Computed values

Compound & Case & Method & Remark & log10 of the Eyring rate constant per bond (s⁻¹) at 80 °C and 1 M etchant \\
\hline
the aqueous cleavage of the Ti-N bond of Ti(OOH)(OH)2-NHTi(OH)3 (a cluster model of titanium nitride in peroxide) by OH⁻ & 3 further explicit waters, etchant at 1 mol/L, hydrolysis & ωB97M-V/C-PCM//B3LYP-D4 & this method missed its lab check; the change with temperature is unreliable; the metal has fewer neighbors than in many solids, so may react far more easily than its film; the metal may hold too few waters; ωB97M-V's barriers on metals are below measured ones; forms with a further bridge, which can be much lower, were left out & 10.7 \\